{"formula": "AuZr2Ge2(1 0 0) slab", "sg": "P4/mbm, no. 127", "case": "6.8 Å thick", "xc": "HSE06", "calculated E_gap [eV]": 0.00}
{"formula": "ZnCP2", "sg": "I-42d", "xc": "BLYP", "calculated E_gap [eV]": 0.97}
{"formula": "InIr2W(1 1 0) slab", "sg": "P4/mmm, no. 123", "case": "12.1 Å thick", "xc": "HSE06", "calculated E_gap [eV]": 0.00}
{"formula": "NiCoFe", "case": "(001) thin film, roughly 11 angstroms thick, using the ordered phase's crystallographic axes, outermost iron atoms replaced by aluminum", "xc": "HSE06", "calculated E_gap [eV]": 0.00}
{"formula": "Zn4PdPt(1 0 0) slab", "sg": "C2/m, no. 12", "case": "8.1 Å thick", "xc": "PBEsol", "calculated E_gap [eV]": 0.00}
{"formula": "Ti3Zr3Ge2Si(10-10) slab", "sg": "P-62m, no. 189", "case": "18.2 Å thick", "xc": "HISS", "calculated E_gap [eV]": 0.00}
{"formula": "NaAuC2", "sg": "P4/mmm", "case": "(110) surface, 7.9 Å film", "xc": "HSE06", "calculated E_gap [eV]": 2.50}
{"formula": "FeCo2Pt5Ni2", "sg": "P2/m", "case": "(110) surface, 4.6 Å film", "xc": "HSE06", "calculated E_gap [eV]": 0.00}